Simulation summary

Crystal  Symmetry  System  Functional  Remark  Result
V2CdBr6  C2/m  -  HSE12  not the ground state  magnetic moment per atom 0.67 Bohr magnetons per atom
Mg2MnI4Br2  C2/m  -  DFT-HSE06  -  theoretical energy band gap 3.69 eV
Ge6TeSe3S2  P1  -  rev-vdW-DF2  -  formation energy -0.32 eV per atom
Pt5Au  P4/mmm  Ni-for-Pt substitution (site 3 of 3), 5% Ni substitution  DFT-r2SCAN  doubtful  density of states within about 0.4 eV of the Fermi energy 1.193 states/eV per atom
TaMoAs2(10-10) surface  P-3m1  film thickness 8.6 Å  DFT-PBEsol  -  surface energy per unit area 1.67 J m-2
Ta8Pt  Fmmm  -  DFT-HSE06  -  theoretical energy band gap 0.00 eV
CuBSSe  I212121  Br-for-S substitution, substituted fraction x = 1/8  DFT-r2SCAN  -  cell length a 5.123 Å; lattice constant b 5.258 Å; length of lattice vector c 9.417 Å; change in cell volume per atom 2.868 %
Ba3Au2Zn2P4  P-3m1  neutral P-on-Au antisite, 33-atom cell, from the pure elements  DFT-PBEsol  -  ΔEf 0.98 eV